We ran transition-state theory on HSE06-D3(BJ)//r²SCAN+rVV10 with a ωB97M-V cluster correction on the reaction O-ZnCl* + H2O → O-Zn(OH)* + HCl (co-reactant's ligand exchange; following O-H* + ZnCl2 → O-ZnCl* + HCl; the grafted Zn is bonded to one O and one OH of the surface) on α-cristobalite SiO2(101) with 4.9 single silanols per nm² (1.63 nm² cell) (remark: r2SCAN+rVV10 missed its lab check on barriers; the products lie above the transition state) and found that its log_10 k(400 °C) for barrier crossing by the adsorbed reactant (k in s⁻¹) is 0.8.
When the reaction SbH2* → SbH* + H* (decomposition of an adsorbed fragment; the group's H moves to a surface Ge atom that is bonded to its site, and its Sb atom bonds to a surface Ge atom that is bonded to its site) at neighbouring atoms of two dimers in one row (Ge-SbH2 and Ge-H) on otherwise clean Ge(001)-2×1 (2.56 nm² cell) is calculated with rev-vdW-DF2//r²SCAN+rVV10 (remark: not checked against measurements), the reaction energy to the product, at the best site found is -0.11 eV.
When GaN(101̄0) terminated by one NH₂ per top Ga and one H per top N, after NH₂→Br substitution of 1.0 per nm² (0.99 nm² surface cell) is calculated with r²SCAN+rVV10, the number of broken back bonds per cell is 0.
When the reaction HfCp(NH)Cl* → HfCpCl* + NH* on Hf/N-terminated HfN(100) is calculated with rev-vdW-DF2, the transition-state Hf–N bond length for the bond being broken is 3.41 angstrom, the modulus of the imaginary harmonic frequency of the transition structure on a rigid slab is 234 cm-1, the net Bader charge of the adsorbate at the transition state is -1.13 e and the ZPE correction to Ea,fwd is -0.05 eV.
When Bi on As's site at the As core of the 90° Shockley partial in GaAs in F-43m (Burgers vector 1/6⟨112⟩, line along ⟨110⟩, glide plane (111), core structure: glide set, with the double-period reconstruction, one defect per 16.0 Å of line) is calculated with r2SCAN (remark: this method missed its lab check in Si), the dislocation binding energy of the defect with charge 0, positive if attractive is 0.54 eV.
We ran r2SCAN on V_Ge near the SiO₂/Si₀.₇₅Ge₀.₂₅(001) interface with Si₀.₇₅Ge₀.₂₅ coherently strained to Si (4.7 Å deep in Si₀.₇₅Ge₀.₂₅ from interface 2, site coordinated by 1 Ge and 3 Si) (remark: one site in one model; a nearby site is lower; a lower state of another sort isn't counted; the defect moves or rebonds away from this site; not converged with the cell's size; the same calculation in HSE06 missed its lab check) and found that its E(0/-1) − EV, with EV of Si₀.₇₅Ge₀.₂₅ is 0.08 eV.
We ran ωB97X-D3(BJ) on the transition state of the gas-phase protolysis Cu(iPr-amd) + (CH3)3CNH2 → Cu((CH3)3CNH) + HiPr-amd (singlet path; HiPr-amd: N,N'-diisopropylacetamidine, iPr-amd: N,N'-diisopropylacetamidinate) and found that its absolute value of the imaginary frequency is 1352 cm-1 and its net Hirshfeld charge on the first reactant moiety is 0.11 e.
We ran HSE06 on r²SCAN geometries on InAlP2 (P-4m2) with Zn on 12.5% of the In sites (1.4×10²¹ cm⁻³) (ordered alloy, periodic array of neutral dopants, at the undoped r2SCAN lattice, no spin-orbit coupling) (remark: not checked against measurements) and found that its shift of the valence band maximum on doping, referenced to the host atomic cores is 0.138 eV, its spectral weight retained by the valence band edge is 98 %, its percentage contribution of zinc to the valence band maximum (VBM) is 3.1 %, its ΔEC on doping (host-core aligned) is 0.105 eV, its spectral weight PKm(k) of the conduction band edge state is 100 % and its zinc character of the conduction band edge is 2.7 %.
When an ordered monolayer of the phosphonic acid C4H11O3P (R-PO(OH)2 → RPO3H* + H*, R = butyl, H* on a surface anion) on bare tetragonal SrTiO3(001), SrO-ended is calculated with BEEF-vdW on rev-vdW-DF2 geometries (remark: not checked against measurements; a small difference, which magnifies errors; at one density or more, protons moved, so the layer isn't quite the equation's product), the ΔE_rxn per additional molecule for a coverage change from 3.30 to 4.95 nm⁻² (exothermic if negative) is -2.1 eV.
We ran PBEsol ΔSCF on HSE06 geometries on an added N atom (bonded to 2 Ga at 1.90 to 1.99 Å, 1 Zn at 1.95 Å and 1 Hf at 2.39 Å; 0.7 Å into the amorphous InGa3Zn2O8 from the interface) at an O vacancy with 2 N in place of 2 O beside it (charge 0; 0.2 Å into the amorphous InGa3Zn2O8 from the interface) in a stack of amorphous HfO₂ on an amorphous InGa₃Zn₂O₈ substrate (remark: atoms' shifts narrowly missed their lab check; one small model of the interface; includes a wider rearrangement of the stack; atoms move off their sites) and found that its N 1s photoelectron binding energy Eb (from the a-InGa₃Zn₂O₈ valence-band top, scale anchored to one experimental line) is 395.45 eV.
When HNMe2 adsorbed on fluorinated bixbyite Y2O3(111), with 9.3 F per nm² (molecular adsorbate, areal density 0.52 nm⁻²) is calculated with HSE06-D3//r²SCAN+rVV10 (remark: not checked against measurements; one of several forms of this termination), the E_slab+ads − E_slab − E_ads,free is -1.15 eV.
When the gas-phase oxidative addition Ir(Me-amd)(CO) + H2O → IrH(Me-amd)(OH)(CO) (Me-amd: N,N'-dimethylacetamidinate) is calculated with ωB97X-D3(BJ), the Hirshfeld atomic charge q(Ir) in the product is 0.26 e.